In experiments on Ta2O5 (phase not stated), the band gap is 3.85 eV (crystalline).
Q: What does HSE06 hybrid DFT give for B-tantalum pentoxide?
A: The calculated bandgap energy is 4.73 eV.

Q: What does GW (G0W0@r2SCAN) give for Ge2BiGaSe5 in Cm (on the lattice of Ge2BiSbSe5)?
A: The calculated bandgap energy is 0.77 eV.